ordered Pd4Ga3Sn0.5Ge0.5 in #146 (under biaxial strain of +1% in the (0001) plane, other dimensions fixed) was studied in r2SCAN, where its DOS near EF (about ±0.4 eV) equals 0.208 states/eV per atom, its strain energy Es equals 2.834 meV per atom and its ⟨σ∥⟩ (tension positive) equals 2.884 GPa.